Simulation summary

- hydroxylated α-cristobalite SiO$_2$(101) (single silanols, 4.9 OH/nm²), reaction O-BMe2* + NH3 → O-BMe(NH2)* + CH4 (co-reactant's ligand exchange; following O-H* + BMe3 → O-BMe2* + CH4; the grafted B is bonded to one O of the surface), simulation cell of area 1.63 nm²: r2SCAN+rVV10 TS bond length of the new B-N bond 1.59 Å, TS bond length of the new H-O bond 1.61 Å, TS bond length of the new H-C bond 1.24 Å, TS bond length of the scissile N-H bond 1.06 Å, TS bond length of the scissile O-H bond 1.45 Å, TS bond length of the scissile B-C bond 1.90 Å